Simulation summary

## tetragonal SrTiO3 [I4/mcm, tetragonal], Ru on the Ti site, charge +2, spin 1, about C1 symmetry, nucleus: Sr with 12 O at 2.65 to 2.86 Å, 3.4 Å from the atom with the most spin
PBEsol on HSE06 geometries results
remark: some of the distortion may be the host's own; the isotropic part lacks core polarization
isotropic ⁸⁷Sr hyperfine coupling a: -1.15 MHz
axial ⁸⁷Sr hyperfine coupling b (A∥ = a + 2b): -0.23 MHz

## α-cristobalite SiO2(101) with 4.9 single silanols per nm², etch step (*O)SiF3 + HCl(g) + NH3(g) → *OH + NH3(g) + SiClF3(g) (HCl breaking the last Si-O back bond, with NH3 as the proton's relay; once the site has reacted with 2 HF), 1.63 nm² cell
transition-state theory on RPBE//r2SCAN+rVV10 results
remark: r2SCAN+rVV10 missed its lab check on barriers; a higher saddle may lie on the way; a proton is already shared or passed in the adsorbed state; the saddle covers only a later part of the step; this method's largest rise lies between other states
log10 of the rate constant of crossing the barrier in s⁻¹ (from the adsorbed state, 25 °C): -14.7
log10 of the rate constant of crossing the barrier in s⁻¹ (from the adsorbed state, 250 °C): -3.1
log10 of the rate constant of crossing the barrier in s⁻¹ (from the adsorbed state, 600 °C): 3.1

## fluorinated monoclinic HfO2(001) surface with 7.6 bridging F atoms per nm², surface Hf atom (bonded to 4 O and 2 F, and to O of the adsorbate; 1.1 Å below the adsorbate-free surface's top heavy atom) beside adsorbed atomic O, coverage = 0.95/nm2
r2SCAN+rVV10 results
remark: one of several forms of this termination; the surface is metastable, as it has a lower form
shortest bond length Hf-O: 2.03 Å
longest bond length Hf-O: 2.16 Å
shortest bond length Hf-F: 2.07 Å
longest bond length Hf-F: 2.08 Å
bond length Hf-O (to the adsorbate): 2.24 Å

## zinc-blende GaP [F-43m, cubic], Tc on the Ga site, lowest-energy configuration for each charge state
DD-r2SCAN results
remark: not checked against measurements
relaxation volume (charge 0): -2.2 Å³
slope of the formation energy with tensile biaxial strain in the (001) plane (charge 0): 15 meV/%
slope of the formation energy with tensile strain under uniaxial stress along [110] (charge 0): 7 meV/%

## BN [F-43m], C on B's site next to O on N's site, charge -1, spin 1/2, about Cs symmetry, nucleus: N with 3 B at 1.48 to 1.49 Å, 2.32 Å from the atom with the most spin
HSE06 hybrid DFT results
net p spin on the atom (in its PAW sphere): 0.054 electrons

## non-crystalline In–Ga–Zn oxide with [In]:[Ga]:[Zn] = 1:3:2, O atom (neighbours Zn at 1.92 Å (which has 4 O), Zn at 1.93 Å (4 O), In at 2.05 Å (6 O)), defect-free, melt-quenched sample 6, broadened by 1 eV, energy scale aligned to the experimental peak of ZnO
r2SCAN with half a core hole results
remark: such values missed their lab check; a learned potential made the glass
onset of the O K-edge absorption (where the cross-section reaches 0.25 Mb): 531.50 eV
centroid of the O K-edge absorption (over 528 to 548 eV): 538.45 eV
peak energy of the O K-edge absorption (1st of 4 peaks): 534.2 eV
peak energy of the O K-edge absorption (2nd of 4 peaks): 536.5 eV
peak energy of the O K-edge absorption (3rd of 4 peaks): 538.5 eV
peak energy of the O K-edge absorption (4th of 4 peaks): 540.2 eV

## zircon (ZrSiO4), P–P defect pair (P(Si)–P(Si)), charge +1, spin 1/2, about Cs symmetry, nucleus: Si with 4 O at 1.61 to 1.63 Å, 3.65 Å from the atom with the most spin, mean of 2 alike
r2SCAN on HSE06 geometries results
remark: this charge is never the stable one
net spin on the atom (in its Voronoi cell): 0.005 electrons

## F_i defect in amorphous In-Ga-Zn oxide, cation ratio In:Ga:Zn = 1:1:2, averaged across sites
HISS results
remark: a learned potential made the glass; not checked against measurements; a lower hop is often missed; one hop doesn't show how mobile it is
lowest single-hop barrier (charge -1, F moves to another place): 1.11 eV